According to DFT (r2SCAN), the (110) face of cubic Re$_{3}$Al$_{2}$B in P4$_{1}$32, No. 213 has an E$_{vac}$ − E$_{F}$ of 4.52 eV.